formula; symmetry; functional; remark; result
BaIr2BP; I4mm; r2SCAN; -; "Re(ε) at 633 nm 3.3; Im(ε) at 633 nm 13"
B2 C1 La1 Pd2; I4/mmm; r2SCAN; -; "CIELAB lightness 69; colour parameter a* -3; color parameter b* 0.00; chroma in the CIE L*a*b* colour space 3"
intermetallic ScRuIrIn; Pmmm; r2SCAN; -; "CIELAB lightness 75; colour parameter a* -1; color parameter b* 4; chroma in the CIE L*a*b* colour space 4"
Ba1 Cu3 H2 O10 V2; P-1; r2SCAN+U; -; "per-atom electron population of the occupied Ba(5p) states 5.9; DOS-weighted average of E − E_VBM over occupied Ba 5p states -10.86 eV; per-atom electron population of the occupied Cu(3d) states 9.2; DOS-weighted average of E − E_VBM over occupied Cu 3d states -3.49 eV; per-atom electron population of the occupied V(3d) states 2.9; DOS-weighted average of E − E_VBM over occupied V 3d states -3.42 eV"
TaCrIr2; P4/mmm; r2SCAN; -; worst-axis ρ0λ 22.4 ×10⁻¹⁶ Ω m²
O9 Pb1 Rb2 Si3; P6_3/m; r2SCAN; -; "average Bader volume of Rb 25.6 Å³; average Bader volume of Pb 13.1 Å³; average Bader volume of Si 2.8 Å³; average Bader volume of O 16.7 Å³"
defect stannite cadmium indium telluride; -; r2SCAN+rVV10; -; "Cd-site Vzz 1.15 ×10²¹ V/m²; ηQ(Cd) 0.00; In-site Vzz -0.80 ×10²¹ V/m²; ηQ(In) 0.00; magnitude of the In quadrupole coupling constant 15.0 MHz; highest In NQR frequency 2.50 MHz"
Ge1 K1 Rb1 Se3; P-1; r2SCAN; -; r2SCAN-calculated gap in the absence of spin-orbit effects 1.93 eV
barium samarium cobalt oxide (BaSm2CoO5); Immm; HSE06; 4f levels left out; theoretical band-gap energy 3.09 eV
Y4PdPt3; Pm; r2SCAN; -; "C44 43.4 GPa; C55 33.3 GPa; C66 45.4 GPa; C15 1.0 GPa; C25 0.5 GPa; C35 -0.7 GPa"
Ir3Te4Se2; C2/m; r2SCAN; -; "volume-normalised absorption cross-section of a small spherical particle in water over 400–700 nm 9.4 μm²/μm³; volume-normalised absorption cross-section of a small spherical particle in water over 700–1350 nm 3.6 μm²/μm³"
potassium lutetium double phosphate (K3Lu(PO4)2); P2_1/m; r2SCAN; -; K 46.8 GPa